First-principles data

DFT-r2SCAN gives tetragonal ScBa2O3Cl in P4/nmm an effective mass of electrons of 0.66 m₀.

DFT-r2SCAN gives tetragonal Al8Fe4Ce in I4/mmm a CIELAB lightness L* of 78, a CIE 1976 a* coordinate of 1, a CIELAB b* of 3 and a CIE 1976 a,b chroma of 3.

r2SCAN+rVV10 predicts that monoclinic Bi2Pd4Sr3 in C2/m has an electronic density of states N(EF) with SO coupling of 0.22 per eV per atom.

DFT-r2SCAN predicts that orthorhombic Al3CoV12 in Pmmm has a V 3d orbital occupancy per atom of 4.0, a V 3d-band center vs. EF (occupied states) of -1.54 eV, a Co 3d orbital occupancy per atom of 7.8, a Co 3d-band center vs. EF (occupied states) of -2.26 eV, an Al 3p orbital occupancy per atom of 2.6 and an Al 3p-band center vs. EF (occupied states) of -2.69 eV.